Simulation summary

With DFT (PBEsol), we obtain for SrAgGa3 (space group I4mm) (remark: without LO-TO splitting) an ω_max(Γ) of 199 cm-1. With rVV10, we obtain for hexachlorobenzene (C6Cl6) an electron band mass of 0.73 m_0. With DFT (PBEsol), we obtain for CsEuTe2 (space group P63/mmc) (+2.4% uniaxial strain along [0001]) a cell parameter a of 4.552 Å, a cell length c of 17.87 Å, a crystal density of 5.594 g/cm^3, a mean nearest-neighbour (NN) spacing of 3.310 Å, a minimum first-shell distance around Cs of 3.789 Å and a longest Cs–X distance (X = first-shell neighbor) of 3.789 Å. Calculations on KS3 (space group C2) with DFT (PBEsol) yield an average distance from the S site to its first coordination shell of 2.072 Å. With r2SCAN+rVV10, we obtain for CdSn2ZnO4 (space group Imm2) a mean atomic volume of 16.4 A^3/atom. With MS0, we obtain for HfTa2CrC3 (space group R3m) a near-Fermi-level density of states (DOS, window half-width ≈ 0.2 eV) of 0.328 states/eV per atom, a spin polarization ratio near the Fermi energy of -63.59 % and a maximum site-projected spin moment of 1.979 μB. Calculations on Sr2P2O2Se3 (space group C2/m) with DFT (r2SCAN) yield a formation energy of -1.61 eV per atom. Calculations on Co2AlSi (space group Fm-3m) (spins alternating (001) planes) with DFT (PBEsol) (remark: doubtful) yield a near-Fermi-level density of states (DOS, window half-width ≈ 0.4 eV) of 0.608 states/eV per atom. With r2SCAN+rVV10, we obtain for CdTeMoO6 (space group P-421m) a cell parameter a of 5.261 Å, a cell length c of 8.994 Å, a crystal density of 5.763 g/cm^3, a mean nearest-neighbour (NN) spacing of 1.862 Å, a minimum first-shell distance around Mo of 1.713 Å and a longest Mo–X distance (X = first-shell neighbor) of 1.863 Å. When it is measured, a = 5.286 Å (tetragonal) and the density is 5.682 g/cm³ (tetragonal, X-ray density). Calculations on FeCu2Ga (space group P4/mmm) with DFT (LDA) yield a VRH Poisson's ratio of 0.313, an isotropic aggregate VP of 5.677 km/s, a S-wave velocity of the polycrystalline material of 2.963 km/s and a Debye temperature ΘD from the average sound velocity of 440.0 K. Calculations on Ti2SiN (space group R-3m) with PBEsol+DMFT yield a computed energy gap of 0.00 eV. Calculations on CTe2 (space group P42/mnm) (at 2 GPa) with HISS yield a computed energy gap of 0.83 eV. With vdW-DF2, we obtain for Ga4BP5 (space group R3m) a mean atomic volume of 20.3 A^3/atom. With PET-OMat-S (machine-learned potential), we obtain for CdPbSSe (space group R3m) (remark: without LO-TO splitting) an ω_max(Γ) of 228 cm-1. Calculations on Hf3MoC4 (space group I4/mmm) with PET-OMAD-S (machine-learned potential) yield a bulk elastic modulus of 248 GPa. With revTPSS, we obtain for a sheet of InTe (on the lattice of InSe) a valence band maximum below the vacuum level of 4.85 eV.